Calculated properties

| Compound | System | Theory | Remark | C_Q (e²qQ/h) of ¹¹⁵In [MHz] | Quadrupolar asymmetry parameter η$_{Q}$ |
|---|---|---|---|---|---|
| amorphous InGaZnO$_{4}$ | In atom (bonded to 5 O; to 6 O without the defect; 2.33 Å from the defect) at an O vacancy (charge +2; the missing O was bonded to 1 In, 2 Ga and 1 Zn; nearest metals In at 2.3 Å, Zn at 2.3 Å, Ga at 2.4 Å, Ga at 2.7 Å and Ga at 2.9 Å) | r2SCAN | such values missed their lab check, which had only other elements; a learned potential made the glass; includes a lasting rearrangement of the glass | 235 | 0.77 |